Computed values

bulk AlAs (F-43m) in which Te substitutes for 6.25% of the As (N_Te = 1.4×10²¹ cm⁻³), neutral dopants on a regular lattice, r2SCAN cell of the dopant-free crystal, SOC off
functional: DFT (r2SCAN)
remark: the same calculation in HSE06 missed its lab check
Fermi level position above the VBM: 2.283 eV
electron optical mass: 0.437 mₑ
unscreened plasma frequency: 2.08 eV

CdSe:I (wurtzite, P63mc) with I_Se on 6.25% of the Se sublattice, 1.1×10²¹ cm⁻³, ordered neutral dopants, r2SCAN+rVV10 lattice parameters of the pristine host, spin-orbit coupling neglected
functional: HSE06 on r2SCAN geometries
remark: this method missed its lab check
Fermi level position above the VBM: 3.023 eV
doping-induced increase in optical bandgap: 1.529 eV
electron optical mass: 0.438 mₑ
unscreened plasma frequency: 1.86 eV

silicon-doped α-Ga2O3 (R-3c), 3.12% Ga-site substitution, 1.3×10²¹ cm⁻³, neutral dopants on a regular lattice, r2SCAN cell of the dopant-free crystal, SOC off
functional: DFT (r2SCAN)
remark: the same calculation in HSE06 missed its lab check
Fermi level position above the VBM: 4.725 eV
electron optical mass: 0.443 mₑ
unscreened plasma frequency: 2.01 eV

BAs (F-43m) with Sn on 3.12% of the B sites (1.1×10²¹ cm⁻³), periodic array of neutral dopants, at the undoped r2SCAN lattice, no spin-orbit coupling
functional: LAK on r2SCAN geometries
remark: the same calculation in HSE06 missed its lab check
Fermi level position above the VBM: 1.851 eV
electron optical mass: 0.392 mₑ
unscreened plasma frequency: 2.00 eV

InGaZnO4 (R3m) with Ta on 4% of the Ga sites (4.9×10²⁰ cm⁻³), crystal with Ga and Zn in separate layers, periodic array of neutral dopants, at the undoped r2SCAN lattice, no spin-orbit coupling
functional: TASK on r2SCAN geometries
remark: the same calculation in HSE06 missed its lab check
Fermi level position above the VBM: 3.674 eV
doping-induced increase in optical bandgap: 1.012 eV
electron optical mass: 0.423 mₑ
unscreened plasma frequency: 1.79 eV

InAlP2 (P-4m2) with S replacing 3.12% of the P atoms, i.e. 6.8×10²⁰ S atoms per cm³, ordered alloy, periodic dopants in charge state q = 0, undoped lattice parameters from r2SCAN, w/o SOC
functional: DFT (r2SCAN)
remark: the same calculation in HSE06 missed its lab check; the sampled k-points may miss some valleys
Fermi level position above the VBM: 2.178 eV
electron optical mass: 0.436 mₑ
unscreened plasma frequency: 1.47 eV

P-4m2 InAlP2 doped with 1.4×10^21 cm^-3 S on P sites (6.25% substitution), ordered alloy, periodic dopants in charge state q = 0, undoped lattice parameters from r2SCAN, w/o SOC
functional: DFT (r2SCAN)
remark: the same calculation in HSE06 missed its lab check; the Fermi level is uncertain; the sampled k-points may miss some valleys
Fermi level position above the VBM: 2.319 eV

R3m InGaZnO4 with 11.1% of the Zn atoms replaced by V (1.4×10²¹ cm⁻³), Ga and Zn ordered into separate layers, periodic impurities in the neutral charge state, lattice vectors from r2SCAN before doping, SOC off
functional: HSE06 on r2SCAN geometries
remark: this method missed its lab check
Fermi level position above the VBM: 4.360 eV
doping-induced increase in optical bandgap: 1.373 eV
electron optical mass: 0.451 mₑ
unscreened plasma frequency: 2.04 eV

Zn2SnO4 (P4122) doped with In on 3.12% of the Zn sites (7.7×10²⁰ cm⁻³), periodic neutral impurity centers of point group 2, first coordination shell of 6 O, pristine r2SCAN lattice vectors, non-SOC calculation
functional: LAK on r2SCAN geometries
remark: the same calculation in HSE06 missed its lab check; another form is close in energy, and other methods may prefer it
Fermi level position above the VBM: 3.169 eV
doping-induced increase in optical bandgap: 0.899 eV
electron optical mass: 0.399 mₑ
unscreened plasma frequency: 1.63 eV

InAlP2 (P-4m2) with Te replacing 1.56% of the P atoms, i.e. 3.4×10²⁰ Te atoms per cm³, ordered alloy, periodic dopants in charge state q = 0, undoped lattice parameters from r2SCAN, w/o SOC
functional: DFT (r2SCAN)
remark: the same calculation in HSE06 missed its lab check; the sampled k-points may miss some valleys
Fermi level position above the VBM: 2.075 eV
electron optical mass: 0.433 mₑ
unscreened plasma frequency: 1.04 eV

wurtzite CdSe (P63mc) with Br on 6.25% of the Se sites (1.1×10²¹ cm⁻³), periodic array of neutral dopants, at the undoped r2SCAN+rVV10 lattice, no spin-orbit coupling
functional: TASK on r2SCAN geometries
remark: the same calculation in HSE06 missed its lab check
Fermi level position above the VBM: 3.294 eV
doping-induced increase in optical bandgap: 1.263 eV
electron optical mass: 0.481 mₑ
unscreened plasma frequency: 1.78 eV

silicon-doped α-Ga2O3 (R-3c), 6.25% Ga-site substitution, 2.6×10²¹ cm⁻³, neutral dopants on a regular lattice, r2SCAN cell of the dopant-free crystal, SOC off
functional: TASK on r2SCAN geometries
remark: the same calculation in HSE06 missed its lab check
Fermi level position above the VBM: 6.115 eV
electron optical mass: 0.553 mₑ
unscreened plasma frequency: 2.54 eV

InGaZnO4 (space group R3m) with 1.56% Br substitution on the O sublattice (7.7×10²⁰ cm⁻³), Ga and Zn on distinct layers, neutral supercell dopants, site coordinated by 1 Ga + 3 Zn, host r2SCAN lattice constants, SOC neglected
functional: LAK on r2SCAN geometries
remark: the same calculation in HSE06 missed its lab check
Fermi level position above the VBM: 3.043 eV
doping-induced increase in optical bandgap: 1.073 eV
electron optical mass: 0.389 mₑ
unscreened plasma frequency: 1.65 eV

InN (P63mc) with Ge on 1.39% of the In sites (4.5×10²⁰ cm⁻³), periodic array of neutral dopants, at the undoped r2SCAN lattice, no spin-orbit coupling
functional: TASK on r2SCAN geometries
remark: the same calculation in HSE06 missed its lab check
Fermi level position above the VBM: 1.735 eV
doping-induced increase in optical bandgap: 1.256 eV
electron optical mass: 0.308 mₑ
unscreened plasma frequency: 1.41 eV

Sb_Ge-doped rutile-type GeO2 (P42/mnm) at 2.08% Ge-site occupancy (7.5×10^20 cm^-3), neutral dopants on a regular lattice, r2SCAN cell of the dopant-free crystal, SOC off
functional: LAK on r2SCAN geometries
remark: the same calculation in HSE06 missed its lab check
Fermi level position above the VBM: 3.690 eV
doping-induced increase in optical bandgap: 0.971 eV
electron optical mass: 0.420 mₑ
unscreened plasma frequency: 1.56 eV

P63mc phase of ZnO incorporating 1.2×10²¹ Bi atoms per cm³ in place of 2.78% of its Zn atoms, neutral dopants on a regular lattice, r2SCAN cell of the dopant-free crystal, SOC off
functional: DFT (r2SCAN)
remark: the same calculation in HSE06 missed its lab check
Fermi level position above the VBM: 2.499 eV
doping-induced increase in optical bandgap: 1.404 eV
electron optical mass: 0.516 mₑ
unscreened plasma frequency: 1.77 eV

β-Ga2O3 (C2/m) with 4.17% Ta occupancy of the Ga sublattice (N_Ta = 1.6×10²¹ cm⁻³), neutral dopants periodically arranged on Cs sites with 6-fold oxygen coordination, undoped lattice constants from r2SCAN, SOC omitted
functional: TASK on r2SCAN geometries
remark: the same calculation in HSE06 missed its lab check; the band is ill-defined, so it's taken as rigid; dopant states pin the Fermi level, so the carrier count is an estimate
Fermi level position above the VBM: 5.273 eV
doping-induced increase in optical bandgap: 1.228 eV

cubic SrTiO3 (Pm-3m) containing 6.2×10²⁰ cm⁻³ substitutional W on Ti sites (3.7% site fraction), neutral dopants on a regular lattice, r2SCAN cell of the dopant-free crystal, SOC off
functional: DFT (r2SCAN)
remark: the same calculation in HSE06 missed its lab check
Fermi level position above the VBM: 2.501 eV
electron optical mass: 0.723 mₑ
unscreened plasma frequency: 1.54 eV

InSb (F-43m) with Si replacing 1.56% of the In atoms (2.3×10²⁰ cm⁻³), ordered neutral dopants, r2SCAN+rVV10 lattice parameters of the pristine host, spin-orbit coupling neglected
functional: DFT (r2SCAN)
remark: the same calculation in HSE06 missed its lab check; the band is ill-defined at some k-points; the sampled k-points may miss some valleys
Fermi level position above the VBM: 0.914 eV
doping-induced increase in optical bandgap: 0.854 eV
electron optical mass: 0.161 mₑ
unscreened plasma frequency: 1.39 eV

bulk ZnSe (F-43m) in which I substitutes for 6.25% of the Se (N_I = 1.4×10²¹ cm⁻³), neutral dopants on a regular lattice, r2SCAN cell of the dopant-free crystal, SOC off
functional: LAK on r2SCAN geometries
remark: the same calculation in HSE06 missed its lab check; the sampled k-points may miss some valleys
Fermi level position above the VBM: 3.569 eV
doping-induced increase in optical bandgap: 1.392 eV
electron optical mass: 0.412 mₑ
unscreened plasma frequency: 2.15 eV